DFT results

Q: What does OFR2 give for the Ta-Ti-Ir compound TaTiIr6 (P-6m2)?
A: The average DOS within approximately ±0.2 eV of the Fermi level is 0.620 states/eV per atom.

Q: What does OFR2 give for MnPd (P4/mmm) (at 3 GPa) (remark: not the ground state)?
A: The average DOS within approximately ±0.2 eV of the Fermi level is 0.354 states/eV per atom, the ⟨v_F⟩ is 6.866 10⁵ m/s, the spin polarization P close to the Fermi level is -28.69 % and the maximum atom-resolved spin moment is 3.986 Bohr magnetons.
In the lab, MnPd (CuAuI type, P4/mmm) at ambient pressure shows an ordered moment of 4.4 μB (for Mn, 298 K, neutron diffraction).

Task: estimate the r2SCAN+D3(BJ) result for VTe3 (vanadium telluride) (Cmcm) (at p = 2 GPa).
Answer: average DOS within approximately ±0.2 eV of the Fermi level 0.443 states/eV per atom

Q: What does HISS give for MnNiSi (manganese nickel silicide) (P63/mmc)?
A: The average DOS within approximately ±0.2 eV of the Fermi level is 0.204 states/eV per atom, the spin polarization P close to the Fermi level is -23.53 % and the maximum atom-resolved spin moment is 3.961 Bohr magnetons.

Task: estimate the HSE12+SOC result for WSnTe4 (tungsten tin telluride) (Cm).
Answer: average DOS within approximately ±0.2 eV of the Fermi level 0.343 states/eV per atom

Task: estimate the DFT-LDA result for TiPt2Se5Te (P3m1).
Answer: average DOS within approximately ±0.2 eV of the Fermi level 0.282 states/eV per atom

Task: estimate the DFT (PBEsol) result for AgRhSe2 (silver rhodium selenide) (R-3m).
Answer: average DOS within approximately ±0.2 eV of the Fermi level 0.377 states/eV per atom and ⟨v_F⟩ 3.107 10⁵ m/s

Q: What does SCAN+rVV10 give for HfTi3CrC5 (R3m) (-2.25% biaxial strain in the (0001) plane)?
A: The average DOS within approximately ±0.2 eV of the Fermi level is 0.255 states/eV per atom, the energy difference ΔE with respect to the unstrained lattice is 19.12 meV per atom and the direction-averaged in-plane stress σ_ip (positive for tension) is -13.55 GPa.

Q: What does DFT-LDA give for IrSnS4 (iridium tin sulfide) (P2/m)?
A: The average DOS within approximately ±0.2 eV of the Fermi level is 0.472 states/eV per atom.

Q: What does optB88-vdW give for the Ti-W-Pt-Al compound TiWPt2Al4 (Pmm2)?
A: The average DOS within approximately ±0.2 eV of the Fermi level is 0.513 states/eV per atom.

Q: What does DFT (PBEsol) give for the Mn-Pd-Ni compound MnPdNi5 (Imm2)?
A: The average DOS within approximately ±0.2 eV of the Fermi level is 1.354 states/eV per atom, the spin polarization P close to the Fermi level is -58.30 % and the maximum atom-resolved spin moment is 3.343 Bohr magnetons.

Task: estimate the DFT (PBEsol) result for Sc3TiSn2N2 (scandium titanium tin nitride) (P3m1) (biaxial ε_∥ = -0.8%, (0001) plane).
Answer: average DOS within approximately ±0.2 eV of the Fermi level 0.377 states/eV per atom, energy difference ΔE with respect to the unstrained lattice 1.851 meV per atom and direction-averaged in-plane stress σ_ip (positive for tension) -2.381 GPa

Q: What does HSE06 hybrid DFT give for α-MoB (uniaxial strain ε = -3% along [001])?
A: The average DOS within approximately ±0.2 eV of the Fermi level is 0.273 states/eV per atom, the energy difference ΔE with respect to the unstrained lattice is 15.68 meV per atom and the uniaxial stress (+ tensile, − compressive) is -16.70 GPa.

Task: estimate the AM05 result for H-phase Ti2AlC (biaxial ε_∥ = +1.5%, (10-10) plane).
Answer: average DOS within approximately ±0.2 eV of the Fermi level 0.352 states/eV per atom

Q: What does mBEEF give for the Ru-Ni-Al compound Ru3NiAl4 (Cmmm)?
A: The average DOS within approximately ±0.2 eV of the Fermi level is 0.453 states/eV per atom.

Task: estimate the sX-LDA result for MgAuAs (magnesium gold arsenide) (P63/mmc) (remark: doubtful).
Answer: average DOS within approximately ±0.2 eV of the Fermi level 0.148 states/eV per atom